hafnium(IV) nitride (Hf3N4) in C2/m, No. 12, Lu incorporated on the Hf sublattice (site 2 of 2), 1 in every 12 substituted
functional: r²SCAN
lattice parameter along the a axis: 10.59 Å
b-axis length: 3.214 Å
lattice parameter c: 5.663 Å
mean distance between the dopant and its 6 nearest neighbours: 2.280 Å
relative change in volume per atom: 0.896 %